Relaxed structures from a DFT study of the gas-phase insertion Co(tmeda)Cl2 + SiF2 → Co(SiClF2)(tmeda)Cl; tmeda: tetramethylethylenediamine

They can include metastable forms and fragments. Learned potentials proposed many of the starting structures.

A free molecule (6 C, 2 Cl, 1 Co, 2 F, 16 H, 2 N and 1 Si atoms, quartet), relaxed in ωB97X-D3(BJ):
30
pbc="F F F"
Co -0.254 0.604 1.145
C 1.155 -1.99 0.674
H 1.134 -2.125 1.763
H 0.196 -2.346 0.277
H 1.975 -2.594 0.246
N 1.346 -0.561 0.362
C 2.637 -0.102 0.903
H 3.477 -0.648 0.436
H 2.745 0.977 0.734
H 2.653 -0.274 1.988
C 1.264 -0.319 -1.096
H 1.774 -1.123 -1.656
H 1.801 0.615 -1.311
C -0.185 -0.202 -1.557
H -0.223 -0.054 -2.652
H -0.729 -1.132 -1.331
N -0.883 0.897 -0.856
C -2.342 0.78 -1.023
H -2.628 0.903 -2.084
H -2.68 -0.201 -0.667
H -2.836 1.56 -0.428
C -0.441 2.22 -1.332
H 0.632 2.359 -1.157
H -0.662 2.338 -2.409
H -0.961 2.998 -0.76
Cl 0.548 2.498 1.938
F -1.124 -1.705 3.517
Si -1.759 -0.828 2.321
F -3.095 -0.207 2.964
Cl -2.535 -2.337 1.05

A free molecule (6 C, 2 Cl, 1 Co, 2 F, 16 H, 2 N and 1 Si atoms, doublet), relaxed in ωB97X-D3(BJ):
30
pbc="F F F"
Co -0.169 -0.857 0.749
C 2.782 -0.639 0.254
H 3.641 -0.41 -0.404
H 2.864 -1.663 0.638
H 2.79 0.051 1.11
N 1.511 -0.505 -0.477
C 1.471 -1.492 -1.571
H 2.307 -1.331 -2.277
H 1.534 -2.497 -1.135
H 0.522 -1.417 -2.118
C 1.35 0.868 -0.984
H 1.946 1.034 -1.901
H 1.734 1.56 -0.222
C -0.117 1.141 -1.245
H -0.483 0.491 -2.052
H -0.276 2.185 -1.568
N -0.925 0.844 -0.036
C -2.345 0.753 -0.444
H -2.488 -0.131 -1.079
H -2.64 1.66 -1.002
H -2.98 0.654 0.441
C -0.777 1.922 0.965
H 0.264 1.98 1.312
H -1.065 2.898 0.533
H -1.42 1.699 1.825
Cl 0.59 -2.796 1.411
F -1.651 -2.072 3.501
Si -1.89 -1.342 2.098
F -2.793 -0.068 2.579
Cl -3.287 -2.521 1.099

The reactants' complex (6 C, 2 Cl, 1 Co, 2 F, 16 H, 2 N and 1 Si atoms, quartet), relaxed in ωB97X-D3(BJ):
30
pbc="F F F"
Co -1.229 -0.618 0.556
C -1.751 0.418 -2.173
H -2.365 -0.47 -2.376
H -2.372 1.141 -1.628
H -1.413 0.851 -3.131
N -0.599 0.025 -1.342
C 0.181 -1.02 -2.035
H 0.512 -0.658 -3.025
H -0.437 -1.917 -2.16
H 1.056 -1.306 -1.441
C 0.247 1.199 -1.024
H 0.906 1.445 -1.876
H -0.42 2.059 -0.871
C 1.084 0.954 0.228
H 1.72 1.833 0.436
H 1.746 0.091 0.076
N 0.219 0.65 1.393
C -0.434 1.865 1.915
H 0.325 2.587 2.268
H -1.097 1.588 2.743
H -1.058 2.333 1.145
C 0.994 0.007 2.47
H 0.313 -0.266 3.288
H 1.766 0.695 2.859
H 1.473 -0.902 2.089
Cl -0.796 -2.812 0.975
Cl -3.243 0.157 0.978
F 2.133 -2.259 0.371
Si 1.448 -3.77 0.44
F 1.093 -3.9 -1.149
